{"formula": "tetragonal Ca2Pt4ScSi3", "sg": "P-4m2, no. 115", "xc": "r²SCAN", "mean Bader basin volume (Ca) [Å³]": 13.1, "mean Bader basin volume (Sc) [Å³]": 10.7, "mean Bader basin volume (Pt) [Å³]": 25.8, "mean Bader basin volume (Si) [Å³]": 14.4}
{"formula": "Sr2MgSi2O7", "sg": "P21/c", "xc": "r²SCAN", "nearest neighbours (Si–O) [Å]": 1.61, "nearest neighbours (Mg–O) [Å]": 1.94, "nearest neighbours (Sr–O) [Å]": 2.45}
{"formula": "tetragonal BrCa8P5", "sg": "I-4, no. 82", "xc": "r²SCAN", "elastic constant (C16) [GPa]": 4.5}
{"formula": "monoclinic O11Te4Yb2", "sg": "C2/c, no. 15", "xc": "r2SCAN shifted to the HSE06 gap", "onset of direct absorption at 1 per μm [eV]": 3.89, "calculated onset above band gap [eV]": 0.02, "onset of direct absorption at 10 per μm [eV]": 3.99, "direct absorption at 589 nm [per μm]": 0.00, "efficiency of an ideal solar cell 0.5 μm thick by direct absorption [%]": 0.1}
{"formula": "β′-Gd2Mo3O12", "xc": "r²SCAN", "elastic constant (C11) [GPa]": 79.2, "elastic constant (C12) [GPa]": 14.6, "elastic constant (C13) [GPa]": 31.7, "elastic constant (C22) [GPa]": 67.1, "elastic constant (C23) [GPa]": 29.4, "elastic constant (C33) [GPa]": 106}
{"formula": "tetragonal AlBa2Ga3Zn4", "sg": "P-4m2, no. 115", "xc": "r²SCAN", "elastic constant (C11) [GPa]": 106, "elastic constant (C12) [GPa]": 13.1, "elastic constant (C13) [GPa]": 38.9, "elastic constant (C33) [GPa]": 82.5, "elastic constant (C44) [GPa]": 46.3, "elastic constant (C66) [GPa]": 26.6}
{"formula": "SrBiGaS4", "sg": "P21/m", "xc": "r2SCAN+rVV10", "quadrupole coupling size (Bi) [MHz]": 308, "highest NQR line (Bi) [MHz]": 50.9, "field gradient Vzz (Ga) [×10²¹ V/m²]": -1.81, "field gradient's asymmetry (Ga)": 0.96, "quadrupole coupling size (Ga) [MHz]": 7.50, "highest NQR line (Ga) [MHz]": 4.29}
{"formula": "rhombohedral Al8Ni6Zn", "sg": "R-3, no. 148", "xc": "r²SCAN", "electrons per atom (filled shells, Ni 3d)": 8.9, "band centre from the Fermi level (filled shells, Ni 3d) [eV]": -2.25, "electrons per atom (filled shells, Zn 3d)": 9.9, "band centre from the Fermi level (filled shells, Zn 3d) [eV]": -7.30, "electrons per atom (filled shells, Al 3p)": 2.3, "band centre from the Fermi level (filled shells, Al 3p) [eV]": -3.71}
{"formula": "orthorhombic S5Th2", "sg": "Pbcn, no. 60", "xc": "r²SCAN", "mean Bader basin volume (Th) [Å³]": 19.5, "mean Bader basin volume (S) [Å³]": 22.2}
{"formula": "orthorhombic InY2Zn5", "sg": "Cmcm, no. 63", "xc": "r²SCAN", "volume [Å³/atom]": 20}
{"formula": "monoclinic Br8Fe2Y", "sg": "Cm, no. 8", "xc": "r2SCAN+U+rVV10", "nearest neighbours (Fe–Br) [Å]": 2.28, "nearest neighbours (Y–Br) [Å]": 2.72}
{"formula": "triclinic SnZn3", "sg": "P-1, no. 2", "xc": "r²SCAN", "colour CIELAB (L*)": 86, "colour CIELAB (a*)": 0.00, "colour CIELAB (b*)": -2, "colour CIELAB (C*)": 2}
{"formula": "monoclinic AsClEuO2", "sg": "P2_1/m, no. 11", "xc": "r²SCAN", "hole mass (along b) [m_e]": 27}
{"formula": "tetragonal Cl5MoORb2", "sg": "I4mm, no. 107", "xc": "r2SCAN+U+rVV10", "distance to the next valence band of its spin [eV]": 0.00}
{"formula": "orthorhombic MgO6Ta2", "sg": "Pbcn, no. 60", "xc": "r²SCAN", "electrons per atom (filled shells, Ta 5d)": 2.3, "band centre from the valence band top (filled shells, Ta 5d) [eV]": -3.41, "electrons per atom (filled shells, O 2p)": 5.0, "band centre from the valence band top (filled shells, O 2p) [eV]": -2.14}
{"formula": "monoclinic InSbTi4", "sg": "C2/m, no. 12", "xc": "r²SCAN", "net moment [μB/atom]": 0.0}
{"formula": "orthorhombic ScY3Zn2", "sg": "Pmc2_1, no. 26", "xc": "r²SCAN", "elastic constant (C11) [GPa]": 102, "elastic constant (C12) [GPa]": 31.2, "elastic constant (C13) [GPa]": 40.4, "elastic constant (C22) [GPa]": 103, "elastic constant (C23) [GPa]": 41.8, "elastic constant (C33) [GPa]": 86.1}
{"formula": "monoclinic Al4In2Y3", "sg": "C2/m, no. 12", "xc": "r²SCAN", "mean interband ε2 from 800 to 2500 nm": 25}
{"formula": "hexagonal KSbZn", "sg": "P6_3/mmc, no. 194", "xc": "r2SCAN+rVV10 shifted to the HSE06 gap", "refractive index at 589 nm (across c)": 3.64, "refractive index at 589 nm (along c)": 2.59}
{"formula": "Sr2Ga3Si2", "sg": "C2/m", "xc": "r²SCAN", "resistivity times mean free path along worst axis [×10⁻¹⁶ Ω m²]": 31.9}
{"formula": "tetragonal AsFeNi14", "sg": "P4/mmm, no. 123", "xc": "r²SCAN", "net moment [μB/atom]": 0.8}
{"formula": "K2SnF4", "sg": "Fdd2", "xc": "r²SCAN", "mean electron mass [m_e]": 1.20}
{"formula": "TlFeW2O8", "sg": "P-3m1", "xc": "r2SCAN+U", "energy of formation [eV/atom]": -1.9}
{"formula": "rhombohedral K3La3S8Sn", "sg": "R-3m, no. 166", "xc": "r2SCAN+rVV10", "mean Bader charge (K) [e]": 0.82, "mean Bader charge (La) [e]": 1.93, "mean Bader charge (Sn) [e]": 1.69, "mean Bader charge (S) [e]": -1.24}